DFT results

Compound	Symmetry	System	Functional	Remark	CBM depth below vacuum [eV]
monoclinic SnSSe	No. 8	sheet, 2 ML	optB88-vdW	doubtful	5.5
monoclinic ordered W0.25Mo0.75S2	No. 8	sheet, number of layers: 1	DFT-PBE	-	4.1
perovskite TiCaO3 (001) surface	No. 62	8.0 Å slab	DFT-PBE	-	3.9
zinc-blende SiC (110) surface	-	H-passivated thin film, t = 12.3 Å	DFT-PBEsol	-	3.4
tetragonal Hf2PbSrO6 (100) surface	No. 121	5.7 Å slab	WC	-	1.1
3R-WS2	-	sheet, 4 ML	DFT (r2SCAN)	doubtful	3.9
tetragonal BiOCl	P4/nmm	sheet, 1 layer	PBE+D3(BJ)	-	4.6
2H-Si0.5Ge0.5 (11-20) surface	-	H-passivated thin film, t = 3.9 Å	DFT (r2SCAN)	-	2.4
hexagonal ZrS2	No. 194	sheet, 2 ML	PBE+D3(BJ)	-	6.0
trigonal CeSrO3 (11-20) surface	No. 156	5.8 Å slab	DFT-PBE	-	2.3
rhombohedral BiAlO3	R3c	(11-20) surface, 10.8 Å film	PBE+D3(BJ)	-	3.4
PbTe	-	(010) film, with a thickness of about 8 Å	DFT-PBEsol	-	4.2